Calculations on the (023) surface of LiNb2O5 (Cmcm) with r2SCAN meta-GGA yield an E_surf of 0.88 J/m2.
With r2SCAN+rVV10, we obtain for ordered CdGeAs1.5P0.5 (210) (C2) an E_surf of 0.77 J/m2.
Calculations on AgZn2InS4 (101) (I-42m) with DFT-LDA yield an E_surf of 0.64 J/m2.
Calculations on the (112) surface of Co2NiGe2 (Pmma) (no spin) with DFT (PBEsol) yield an E_surf of 2.19 J/m2.
Calculations on ZrNbO4F (111) (Cc) with r2SCAN meta-GGA yield an E_surf of 0.78 J/m2.
With r2SCAN meta-GGA, we obtain for HoCuGe (10-13) (P6_3mc) an E_surf of 1.48 J/m2.
Calculations on ErTl7 (100) (Fm-3m) with r2SCAN+rVV10 yield an E_surf of 0.67 J/m2.
Calculations on the (2-1-11) surface of W(N3)6 (P-3) with r2SCAN+rVV10 (remark: perhaps lowered by a distortion) yield an E_surf of 0.14 J/m2.
Calculations on the (110) surface of Ga2GeO5 (Cmcm) with r2SCAN meta-GGA yield an E_surf of 0.94 J/m2.
Calculations on stannite Cu2HgSnSe4 (001) (I-42m) with r2SCAN+rVV10 yield an E_surf of 0.41 J/m2.
Calculations on Nb2AuAl3 (21-30) (P6_3/mmc) with r2SCAN meta-GGA yield an E_surf of 2.01 J/m2.
With r2SCAN+rVV10, we obtain for the (213) surface of In4As3S (I-42m) an E_surf of 0.49 J/m2.
With r2SCAN meta-GGA, we obtain for rock-salt SrSe (100) (Fm-3m) an E_surf of 0.41 J/m2.
With r2SCAN+rVV10, we obtain for the (111) surface plane of dimorphite (As4S3) an E_surf of 0.17 J/m2.
With r2SCAN meta-GGA, we obtain for ScZr2Sb (102) (P4_2/mmc) an E_surf of 1.28 J/m2.
Calculations on MgCrO4 (001) (C2/m) (no spin) with r2SCAN meta-GGA yield an E_surf of 0.45 J/m2.